When orthorhombic Mg4Sc4ZnNi (Cmmm) is calculated with BEEF-vdW, the electronic density of states near the Fermi level (within about 0.2 eV) is 0.875 states/eV per atom.

We ran PBEsol on trigonal ZnPb2Se3 (P-3m1) and found that its lowest q = 0 optical phonon frequency ν_opt (minus sign if imaginary) is 29.14 1/cm.